{"compound": "SrCaFeTaO6", "space_group": "F-43m", "method": "GGA-PBEsol", "electronic density of states near the Fermi level (within about 0.2 eV) [states/eV per atom]": 0.285, "spin polarization around the Fermi energy [%]": 5.50, "maximum local spin moment [Bohr magnetons]": 3.687}
{"compound": "B2 AlRu", "space_group": "Pm-3m", "system": "at 6 gigapascals", "method": "SCAN", "electronic density of states near the Fermi level (within about 0.2 eV) [states/eV per atom]": 0.709, "⟨v_F⟩ [10⁵ m/s]": 6.188}
{"compound": "η-AuSn₄", "space_group": "Ccce", "system": "(001) in-plane biaxial strain of +1%, no out-of-plane cell relaxation", "method": "revTPSS", "electronic density of states near the Fermi level (within about 0.2 eV) [states/eV per atom]": 0.458, "strain energy [meV atom⁻¹]": 2.172, "avg. in-plane stress (+ = tension) [GPa]": 1.396}
{"compound": "CoNiO₄Pd₂", "space_group": "P2/m", "method": "optB88-vdW", "electronic density of states near the Fermi level (within about 0.2 eV) [states/eV per atom]": 0.529, "spin polarization around the Fermi energy [%]": 46.96, "maximum local spin moment [Bohr magnetons]": 0.577}
{"compound": "NbO₆RuSr₂", "space_group": "P4/mmm", "method": "r2SCAN meta-GGA", "electronic density of states near the Fermi level (within about 0.2 eV) [states/eV per atom]": 0.187, "maximum local spin moment [Bohr magnetons]": 0.925}
{"compound": "NbNi3", "space_group": "Pmmn", "system": "+2.4% biaxial strain in the (010) plane", "method": "LDA (VWN)", "electronic density of states near the Fermi level (within about 0.2 eV) [states/eV per atom]": 0.655}
{"compound": "GeSi3C4", "space_group": "Pmm2", "method": "r2SCAN meta-GGA", "electronic density of states near the Fermi level (within about 0.2 eV) [states/eV per atom]": 0.159}
{"compound": "corundum-type O₃Ti₂", "space_group": "R-3c", "system": "+0.5% [0001] uniaxial strain", "method": "rVV10", "remark": "doubtful", "electronic density of states near the Fermi level (within about 0.2 eV) [states/eV per atom]": 0.459}